First-principles data

compound	space group	system	theory	remark	result
InC(0001) surface	P63/mmc	10.0 Å film	WC	-	D(E) averaged from about 0.2 eV below to about 0.2 eV above E_F 0.478 states/eV per atom
PdNiSi2	P21/m	(001) surface, 17.5 Å film	PBE	-	D(E) averaged from about 0.2 eV below to about 0.2 eV above E_F 0.381 states/eV per atom
FeB-type TiSi	Pnma	(100) surface, 6.5 Å film	rVV10	doubtful	D(E) averaged from about 0.2 eV below to about 0.2 eV above E_F 0.588 states/eV per atom
PtPdSi2	P21/m	(010) surface, 3.6 Å film	rev-vdW-DF2	-	D(E) averaged from about 0.2 eV below to about 0.2 eV above E_F 0.617 states/eV per atom
Ba2InBi(110) surface	Amm2	3.6 Å film	revPBE	-	D(E) averaged from about 0.2 eV below to about 0.2 eV above E_F 0.807 states/eV per atom
V2PAsS6	Cm	-	PBE+D3(BJ)	-	D(E) averaged from about 0.2 eV below to about 0.2 eV above E_F 0.512 states/eV per atom; near-E_F spin polarization 99.85 %; maximum spin magnetic moment on a single atom 1.807 μB
Sn2CGe	R3m	-	PBE	-	D(E) averaged from about 0.2 eV below to about 0.2 eV above E_F 0.188 states/eV per atom; mean magnitude of the group velocity on the Fermi surface 4.326 10⁵ m/s
NaHg2(10-10) surface	P6/mmm	17.9 Å film	PBE	-	D(E) averaged from about 0.2 eV below to about 0.2 eV above E_F 0.385 states/eV per atom
HfTiS2Se2	P2/m	two-dimensional (2D) nanosheet, 3 layers	PBE	doubtful	D(E) averaged from about 0.2 eV below to about 0.2 eV above E_F 0.114 states/eV per atom
dhcp Pd	-	-	r²SCAN	-	D(E) averaged from about 0.2 eV below to about 0.2 eV above E_F 2.063 states/eV per atom; mean magnitude of the group velocity on the Fermi surface 2.370 10⁵ m/s
Mn2Co	Fmmm	-	PBEsol	-	D(E) averaged from about 0.2 eV below to about 0.2 eV above E_F 1.887 states/eV per atom; mean magnitude of the group velocity on the Fermi surface 2.133 10⁵ m/s; near-E_F spin polarization 12.35 %; maximum spin magnetic moment on a single atom 1.646 μB
CdAl	R-3m	-	PBE+D3	-	D(E) averaged from about 0.2 eV below to about 0.2 eV above E_F 0.363 states/eV per atom